C at the Ir(111)/β-Si<sub>3</sub>N<sub>4</sub>(0001) coincidence interface, one impurity atom per 1.60 nm², near-coincidence match of 25:3 surface cells, in-plane rotation 30°, misfit accommodated by straining Si<sub>3</sub>N<sub>4</sub> 3.2% and 3.2%
functional: GGA-PBEsol
remark: not checked against measurements; an idealized interface, with no sites tried inside the Si3N4; may include a gain of the host's own
E<sub>seg</sub> at the most stable segregation site, relative to an interstitial site in bulk Ir (negative if bound): -2.93 eV